orthorhombic ordered Sc₀.₇₅In₀.₂₅N (Cmmm), neutral Sc vacancy (VSc) (site 2 of 2), 32-atom supercell, elemental reference states
functional: DFT-PBEsol
defect formation energy: 9.45 eV

trigonal C1 N2 Nb2 W1 (P3m1), neutral Nb vacancy (VNb) (next to 6 N), 24-atom supercell, elemental reference states
functional: DFT-PBE
defect formation energy: 3.59 eV